At the PBEsol level, La-substituted wurtzite GaN (16.7% cation-site substitution) ((0001) film, εxx = εyy = +3%, single SQS cell (Ga₄₀La₈N₄₈), single ferroelectric domain) (remark: the same calculation in r2SCAN+rVV10 missed its lab check) shows an effective thin-film piezoelectric coefficient d33,f (substrate-clamped, along the surface normal) of 5.52 pm/V.
According to HSEsol, Pt on Si's site in α-quartz SiO2 (space group P3221) (in its lowest form at each charge) (remark: the supercell may bias an open shell's anisotropy; not checked against measurements) has a biaxial strain coefficient of the formation energy, (001) plane, tensile strain positive, charge state q = 0 of -67 meV/%, a lowest slope of formation energy vs. tensile strain among defect orientations, uniaxial stress along [100], charge 0 of -46 meV/% and a strain derivative of the defect formation energy for uniaxial stress along [100] (tensile strain positive), charge state 0, maximum over defect orientations of -3 meV/%.
At the scalar-relativistic r2SCAN level, the phosphorus–titanium neutral-atom pair in isolation (lowest electronic state found, classical scattering, repulsive part of the potential, vs. center-of-mass energy) (remark: not checked against measurements) shows a momentum-transport cross section for collisions at 100 eV of 3.16 Å², a momentum-transport cross section for collisions at 300 eV of 1.88 Å², a momentum-transport cross section for collisions at 1000 eV of 0.849 Å² and a momentum-transport cross section for collisions at 3000 eV of 0.375 Å².
At the PBEsol ΔSCF on r2SCAN geometries level, interstitial Ru in wurtzite GaN (space group P63mc) (charge +2, atom: Ru with 6 N at 2.21 to 2.25 Å and 6 Ga at 2.30 to 2.73 Å, part of the defect) (remark: such values missed their lab check, which had only other elements) shows a Ru 3d core-level binding energy shift relative to substitutional Ru on the Ga site in charge state +1 of -0.59 eV.
At the RPBE ΔSCF on r2SCAN+rVV10 geometries level, a surface Ru atom (bonded to 9 Ru, and to Ge of the adsorbate; level with the adsorbate-free surface's top heavy atom; one of 3 alike) beside reacted GeCl4 (split into ClGe (on Ru) and 3 × Cl (on Ru)) on bare Ru(0001) (coverage 0.99 per nm²) (remark: its lab check passed, but had no case like this; other products may be lower) shows a Ru 3d5/2 binding energy (referenced to the Fermi level, calibrated to one measured line) of 279.57 eV and a Ru 3d5/2 CLS relative to the substrate component of -0.42 eV.
At the scalar-relativistic r2SCAN level, the cesium–lanthanum neutral-atom pair in isolation (spin-polarized (unrestricted), lowest state found) shows a net number of unpaired electrons at 1.1 Å of 2, a net number of unpaired electrons at 1.2 Å of 2, a net number of unpaired electrons at 1.3 Å of 4, a net number of unpaired electrons at 1.4 Å of 4, a net number of unpaired electrons at 1.5 Å of 6 and a net number of unpaired electrons at 2.8 Å of 4.
At the transition-state theory on rev-vdW-DF2//r2SCAN+rVV10 (no better than guessing on published processes) level, the initial uptake of bis(ethylcyclopentadienyl)ruthenium after the inhibitor 3-hexyne (100 Pa; a layer with a one-molecule gap in each cell wherever it stays) on bare ruthenium(0001) versus amorphous Al₂O₃, OH coverage 7.2 nm⁻² (precursor supplied at 10 Pa) (remark: this method missed its lab check on sticking probabilities; first steps on ideal surfaces, not a film's selectivity; one patch of a glass that a learned potential made; the slab has a lower form; this approach missed its lab check on selectivity; uptake on Ru(0001) is rough) shows an orders of magnitude by which uptake on Ru(0001) is faster than on Al₂O₃ at 150 °C of 11.3, an orders of magnitude by which uptake on Ru(0001) is faster than on Al₂O₃ at 250 °C of 9.2 and an orders of magnitude by which uptake on Ru(0001) is faster than on Al₂O₃ at 350 °C of 7.9.
At the transition-state theory on PBE0-D3(BJ) level, the gas-phase reaction Sc(OtBu)3 → Sc(OH)(OtBu)2 + Me2C=CH2 (remark: not checked against measurements) shows a log10 k∞ (s⁻¹) at 200 °C of -16.4, a log10 k∞ (s⁻¹) at 300 °C of -11.4 and a log10 k∞ (s⁻¹) at 400 °C of -7.8.
At the harmonic transition-state theory on r2SCAN+rVV10//rev-vdW-DF2 level, the reaction iPr-dad* → 2 CH3CH(CH3)NCH* on Si-terminated CoSi2(111) (iPr-dad: 1,4-diisopropyl-1,4-diazabutadiene) (remark: the same calculation in rev-vdW-DF2 missed its lab check on barriers) shows a log10(kf/s⁻¹) at 200 °C of 4.3, a log10(kf/s⁻¹) at 300 °C of 5.9, a log10(kf/s⁻¹) at 400 °C of 7.1, a log10 of the reverse reaction rate per site in s⁻¹ at unit coverages and 300 °C of 3.0 and a log10 of the reactive sticking probability at 300 °C of 0.0.
At the HSE06 ΔSCF on r2SCAN geometries level, the metal atom (of those within 4 Å) whose 1s level changes most at an O vacancy (charge +2) in amorphous indium gallium zinc oxide with an atomic ratio of In:Ga:Zn = 1:4:1 (remark: not checked against measurements; a learned potential made the glass; without the cell's charged background, about 0.2 eV higher per unit of positive charge; some sites include a lasting rearrangement of the glass) shows a mean Ga 2p core-level binding-energy shift over 6 Ga sites (relative to the Ga mean in the defect-free film) of 0.60 eV, a ΔEB(Ga 2p) relative to the Ga average in the defect-free film (minimum of 6 Ga sites) of 0.10 eV and a Ga 2p core-level binding energy shift relative to the Ga average in the defect-free film (maximum over 6 sites where the atom is Ga) of 0.96 eV.
At the rev-vdW-DF2 level, H2 adsorbed on Mo(110) precovered with 8.0 H per nm² (1.12 nm² cell) (remark: this method missed its lab check on clean surfaces; it may split as it lands) shows an adsorption energy E_ads (negative = bound) of -0.31 eV and a change in adsorbate binding energy from the clean surface (positive = weakened, negative = strengthened) of 0.09 eV.
At the r2SCAN+rVV10 level, a free-standing (101) film of 4 cation layers cut from polar orthorhombic (Pca21) Hf0.5Zr0.5O2 (polar axis c, Hf and Zr in alternate planes, with 3 H2O taken up on each face and 1 × (H⁺ taken off on the positive face and H⁺ added on the negative face) per 37 Å² cell) (remark: not checked against measurements) shows an effective coordination number in cation layer 1, counted from the positively polarized surface of 6.1, an effective coordination number in cation layer 2, counted from the positively polarized surface of 7.2, an effective coordination number in cation layer 3, counted from the positively polarized surface of 6.9 and an effective coordination number in cation layer 4, counted from the positively polarized surface of 6.5.
At the RPBE//rev-vdW-DF2 level, the reaction Al(CH3CH(CH3)O)* → Al* + CH3CH(CH3)O* on Al-terminated γ-TiAl(110) (remark: the saddle has no imaginary mode on a rigid slab) shows an energy barrier for the surface reaction from the adsorbed initial state of 1.12 eV.
According to r²SCAN, an Sn atom occupying an Ru site in amorphous Ru₅₀Ta₅₀ (site average) (remark: a learned potential made the glass) has a Sn Bader charge of -0.14 e, a VB(Sn) of 17.4 Å³, a magnetic moment of Sn of 0.0 μ_B and a nearest-neighbor distance of Sn of 2.63 angstrom.
At the r2SCAN+rVV10 level, the reaction CH3Cl(g) → CH3* + Cl* (dissociative adsorption) at two neighbouring top atoms (bare C and bare C) on otherwise H-covered 4H-SiC(000-1) (0.98 nm² cell) shows a ΔE_ZPE of the intrinsic activation barrier (adsorbed state → TS) of -0.07 eV, a difference in zero-point energy between the transition state and the separated reactants of -0.06 eV, a ZPE contribution to the adsorption energy of the precursor state before reaction of 0.02 eV and a zero-point vibrational energy (ZPVE) correction to the reaction energy of the product relative to the separated reactants of 0.09 eV.
According to ωB97X-D3(BJ), the transition state of the gas-phase oxygen transfer OsO4 + CO → OsO3 + CO2 (singlet path) (remark: spin-contaminated) has a r(Os–O) for the bond being broken of 1.83 angstrom, a bond order (Mayer) of the Os–O bond undergoing cleavage of 1.11, a length of the forming C–O bond of 1.63 angstrom and a Mayer bond order (MBO) of the C–O bond being formed of 0.54.